Simulation summary

We ran DFT (PBEsol) on In<sub>3</sub>GaAsPSb<sub>2</sub> (Cm, No. 8) (ε<sub>biax</sub> = -1% in the (001) plane) and found that its energy relative to the unstrained cell is 1.623 meV/atom and its mean in-plane stress, positive in tension is -0.904 GPa.